| formula | space group | case | method | remark | result |
|---|---|---|---|---|---|
| an extra Ga atom in amorphous Si3N4 | - | charge +2, Fermi level at mid-gap, mean over cells' lowest sites | HSE06 on r²SCAN geometries | not checked against measurements; a learned potential made the glass; the guest binds to a flaw of the glass in some cells; the glass settled further in some cells; charge or spin leaves the guest in some cells | incorporation energy relative to an isolated Ga atom -0.79 eV |
| Na interstitial in a-Ta2N | - | relaxed from the largest voids, mean over sites | PBEsol on r²SCAN geometries | not checked against measurements; a learned potential made the glass; the glass settled further at some sites | formation energy in the Na-rich limit (bulk Na reference) 1.62 eV |
| IrAl | Pm-3m | interstitial N, most stable site without zero-point energy, N next to 4 Al and 2 Ir, N taken from NH3 with release of H2 | r²SCAN | not checked against measurements; the real crystal is probably full of vacancies, unlike this ideal one | E_sol (no ZPE) 4.35 eV |
| RhSi | Pnma | N trapped at a vacancy of Rh, N next to 3 Si and 1 Rh, including the vacancy's formation, N taken from N2 gas, removed Rh referred to the pure element | r²SCAN+rVV10 on rescaled r²SCAN geometries | not checked against measurements | E_sol (no ZPE) 2.77 eV; solution energy E_sol with r²SCAN ZPE 2.80 eV |
| WN (tungsten mononitride) | Pm-3m | substitutional Mn impurity at the W site | RPBE on r²SCAN geometries | not checked against measurements | E_sol(Mn), μ_Mn = E_bulk(Mn), μ_W = E_bulk(W) 0.84 eV |
| amorphous HfSiO4 | - | one He atom, at one cell's lowest site, centred 3.04 Å from the nearest atom of the undisturbed glass, closest contact He to O 3.04 Å | r²SCAN+rVV10 | not checked against measurements; a learned potential made the glass | ΔE_sol (free gas → dissolved state, negative if exothermic) -0.05 eV; vibrational zero-point contribution to the solution energy E_sol 0.02 eV |
| TiSi (titanium monosilicide) | Pnma | carbon trapped by the silicon vacancy, C next to 7 Ti and 2 Si, including the vacancy's formation, C taken from CH4 with release of H2, removed Si referred to the pure element | r²SCAN+rVV10 on rescaled r²SCAN geometries | not checked against measurements | E_sol (no ZPE) 3.27 eV; solution energy E_sol with r²SCAN ZPE 2.65 eV |
| vitreous AlN | - | one H2O molecule, at one cell's lowest site, centred 2.48 Å from the nearest atom of the undisturbed glass, closest contact H to N 1.62 Å | rev-vdW-DF2 on r²SCAN+rVV10 geometries | not checked against measurements; a learned potential made the glass; bonds of the glass change; for the intact gas, which may also react with the glass | ΔE_sol (free gas → dissolved state, negative if exothermic) -0.22 eV |
| Ti5Si3 (pentatitanium trisilicide) | P6_3/mcm | Ru interstitial | r²SCAN | not checked against measurements | Ru defect formation energy (reference: elemental bulk Ru) 1.08 eV |
| N3Nb4 | I4/mmm | substitutional Ru impurity at the Nb site, the lowest of the inequivalent sites, rich limits set by the pure elements or spontaneous vacancies, ignoring other compounds | optB86b-vdW on r²SCAN geometries | not checked against measurements | heat of solution of bulk ruthenium at the Nb-rich limit 2.29 eV; heat of solution of bulk ruthenium at the N-rich limit 0.28 eV |
| CuAl2 (copper dialuminide) | I4/mcm | substitutional Mg impurity at the Al site, rich limits set by the pure elements or spontaneous vacancies, ignoring other compounds | RPBE on r²SCAN geometries | not checked against measurements | heat of solution of bulk magnesium at the Cu-rich limit -0.07 eV; heat of solution of bulk magnesium at the Al-rich limit 0.16 eV |
| TiAl | P4/mmm | O trapped at a vacancy of Ti, O next to 2 Al and 3 Ti, including the vacancy's formation, O taken from H2O with release of H2, removed Ti referred to the pure element | PBEsol on rescaled r²SCAN geometries | not checked against measurements; run without spin, though r2SCAN would give the crystal moments | E_sol (no ZPE) 0.44 eV; solution energy E_sol with r²SCAN ZPE 0.21 eV |
| Sn interstitial in a-InGaZnO4 | - | charge +4, Fermi level at mid-gap, mean over cells' lowest sites | PBEsol on r²SCAN geometries | not checked against measurements; a learned potential made the glass | formation energy in the Sn-rich limit (bulk Sn reference) -3.48 eV; incorporation energy relative to an isolated Sn atom -7.04 eV |
| WSi2 (tungsten disilicide) | I4/mmm | substitutional In impurity at the Si site, rich limits set by the pure elements or spontaneous vacancies, ignoring other compounds | r²SCAN | not checked against measurements; may not be converged with the cell's size | heat of solution of bulk indium at the W-rich limit 1.87 eV; heat of solution of bulk indium at the Si-rich limit 2.34 eV |
| an extra Cu atom in amorphous Si3N4 | - | charge +2, Fermi level at mid-gap, mean over cells' lowest sites | r²SCAN | not checked against measurements; a learned potential made the glass; the guest binds to a flaw of the glass in some cells | formation energy in the Cu-rich limit (bulk Cu reference) 2.98 eV; incorporation energy relative to an isolated Cu atom -0.91 eV |
| an extra P atom in amorphous Ta2N | - | relaxed from the largest voids, mean over sites | PBEsol on r²SCAN geometries | not checked against measurements; a learned potential made the glass; the glass settled further at some sites | formation energy in the P-rich limit (bulk P reference) -2.15 eV |